Calculated properties

| Formula | System | Theory | Remark | Classical capture barrier from the configuration-coordinate curves (hole capture at charge 0) [eV] |
|---|---|---|---|---|
| diamond cubic silicon | rhodium at an interstitial site (Rh$_\text{i}$), spin magnetic moments of 2 and 1 μB in charge states +1 and 0, respectively | HISS | from an extrapolated curve; such barriers missed their lab check, and real ones can be far lower | 0.17 |